With BLYP, we obtain for Sc2CuIn in P4/mmm a near-Fermi-level density of states (DOS, window half-width ≈ 0.2 eV) of 0.903 states/eV per atom and a mean Fermi velocity ⟨v_F⟩ of 2.844 10⁵ m/s.
With PET-MAD-S 1.6 (machine-learned potential), we obtain for Zn2Si in Fm-3m (-1% biaxial strain in the (001) plane) (remark: without LO-TO splitting) a highest Γ-point phonon frequency of 218 cm^-1.
With DFT-r2SCAN, we obtain for Mg4Te3O in P-43m, No. 215 an enthalpy of formation of -1.3 eV atom⁻¹.
With DFT (LDA), we obtain for In2TeS in Pmn21, No. 31 an electron effective mass of 0.16 m₀.
With HSE12s, we obtain for Cs2Hg3Zr2S8 in P-1, No. 2 a mean atomic volume of 31 Å3/atom.
Calculations on ZrHf3C4 in Cmmm with DFT-HSE06 yield a mean atomic volume of 13 Å3/atom.
With DFT-r2SCAN, we obtain for KRb3Cl4F4 in Amm2 (+3.6% shear strain between [001] and [100]) a ΔE vs. the undeformed cell of 0.392 meV/atom and a shear component of the stress tensor of 0.146 GPa.
With DFT (LDA), we obtain for VFeRhPt in Pmmm, No. 47 (+1% [001] uniaxial strain) (remark: doubtful) a magnetic moment per atom of 0.4 μ_B/atom.